DFT results

When La,Sc-codoped polar orthorhombic (Pca2_1) HfO2 with La on 3.12% and Sc on 3.12% of the cation sites and compensating vacancies on 1.56% of the O sites (stress-free, one Hf30LaScO63 SQS, homogeneous ferroelectric reversal, oxygen shifting across the cation planes via the Pbcm phase) is calculated with r2SCAN+rVV10, the anion switching displacement relative to the cations (mean) is 0.685 Å and the effective anion charge averaged over the switching path is -2.05 e.